YNi$_{2}$Al$_{3}$ [P6/mmm, #191] by r2SCAN meta-GGA → modulus of rigidity 78 GPa, Young's modulus 194 GPa
CrV$_{3}$O$_{8}$ [P$\bar{1}$, #2] by r2SCAN+U → modulus of rigidity 60 GPa, Young's modulus 160 GPa